Computed values

DFT (PBEsol) run on ScAl₂Rh (P4/mmm, tetragonal) (remark: doubtful: the cell and its end members may not have kept one structure) finished: ΔE_mix vs. Pm3̄m ScRh₃ and Pm3̄m ScAl₃ = -137.6 meV per atom